La₂AuZn₄Al₃ (No. 115) / HSEsol / near-Fermi-level density of states (DOS, window half-width ≈ 0.4 eV): 0.397 states/eV per atom